Simulation summary

ordered In1.5Al1.5NAs2 (P3m1)
functional: HSE06 hybrid DFT
remark: without LO-TO splitting
maximum zone-center phonon frequency (no LO-TO splitting): 738 cm-1

SrCuO6I (P312), +1.5% uniaxial strain along [1-100]
functional: r2SCAN meta-GGA
remark: without LO-TO splitting
maximum zone-center phonon frequency (no LO-TO splitting): 703 cm-1

VMo2CrO6 (R3)
functional: r2SCAN meta-GGA
remark: doubtful: the cells may be in different spin or electronic states, so their differences needn't come from the stated change; without LO-TO splitting
maximum zone-center phonon frequency (no LO-TO splitting): 675 cm-1

In5AlAs2Sb4 (P3m1)
functional: PET-OMat-S (machine-learned potential)
formation energy from the elements: -0.1 eV/atom

Cd3Hg2Zn2Se7 (R3m)
functional: DFT (PBEsol)
lowest optical phonon frequency at Γ (imaginary shown as negative): 16.22 cm-1
lattice thermal conductivity (κ_xx + κ_yy + κ_zz)/3 at room temperature: 1.432 W/mK
basal-plane (⊥ c) lattice thermal conductivity at room temperature: 1.628 W/mK
lattice thermal conductivity parallel to c (300 K): 1.039 W/mK
average lattice thermal conductivity of the isotopically pure crystal at room temperature: 1.448 W/mK

YAgSe2 (P2/m)
functional: DD-RSH-CAM+SOC
calculated band gap: 2.6 eV

ZrAgGa (P-6m2), same cell size and shape as ZrAgAl
functional: LDA (VWN)
density of electronic states g(E) within roughly 0.2 eV on either side of the Fermi level: 0.704 states/eV per atom
average v_F: 3.677 10⁵ m/s

Tl2SiSe3 (P-1)
functional: DFT (PBEsol)
mean electronic dielectric constant ε_∞: 9.148
n_avg (long-wavelength limit, mean over directions): 3.025

RbLi2ScSb2 (P-3m1)
functional: r2SCAN meta-GGA
formation energy from the elements: -0.8 eV/atom

OF2 (I41/amd), at 1 GPa
functional: HSE06+D3
lattice parameter along the a axis: 7.011 Å
c lattice constant: 7.401 Å
ρ: 1.971 g cm⁻³
⟨d_NN⟩: 1.391 Å
min. F–1NN distance: 1.391 Å
maximum first-shell bond length around fluorine: 1.391 Å

TaWMoP3 (R3)
functional: HISS+SOC
calculated band gap: 0.0 eV

Ca2MgSe3 (P-3m1), same cell size and shape as Ca2MgS3
functional: DFT (PBEsol)
lowest optical phonon frequency at Γ (imaginary shown as negative): 117.7 cm-1
mean electronic dielectric constant ε_∞: 6.479
n_avg (long-wavelength limit, mean over directions): 2.546
refractive index difference n_e − n_o: 0.007

SrMg2P2 (P-3m1), +2.4% uniaxial strain along [0001]
functional: N12-SX
atomic volume: 23 Å^3/atom

ordered Mg0.5Cd0.25Zn0.25Se (P3m1)
functional: PET-OMat-S (machine-learned potential)
VRH shear modulus G: 17.34 GPa
Young's modulus (Voigt–Reuss–Hill average): 46.27 GPa
single-crystal elastic constant C11: 70.75 GPa
single-crystal elastic constant C12: 37.10 GPa
single-crystal elastic constant C13: 30.74 GPa
single-crystal elastic constant C33: 80.68 GPa

BaScCuSe3 (Cmcm)
functional: r2SCAN meta-GGA
lowest optical phonon frequency at Γ (imaginary shown as negative): 54.94 cm-1
lattice thermal conductivity (κ_xx + κ_yy + κ_zz)/3 at room temperature: 2.341 W/mK
average lattice thermal conductivity of the isotopically pure crystal at room temperature: 2.363 W/mK

Hf3C2N (P-3m1)
functional: DFT (PBEsol)
lowest optical phonon frequency at Γ (imaginary shown as negative): 104.4 cm-1